Computed values

With r2SCAN, we obtain for the Al_Hf–S_O pair in baddeleyite-type HfO2 (O site (4 × Hf, 2.14–2.25 Å), q = -1) a Bader charge of one O atom 2.1 Å from the defect center of -1.39 e, a Bader charge of one O atom 2.3 Å from the defect center of -1.43 e, a Bader charge of one O atom 2.4 Å from the defect center of -1.45 e, a Bader charge of one O atom 2.5 Å from the defect center of -1.31 e, a Bader charge of one O atom 2.6 Å from the defect center of -1.29 e and a Bader charge of one O atom 2.9 Å from the defect center of -1.41 e.
Calculations on the gas-phase dissociation V(vinyl)4 → V(vinyl)3 + C2H3 with ωB97M-V//ωB97X-D3(BJ) (remark: not checked against measurements) yield a BDE at 0 K of 2.07 eV.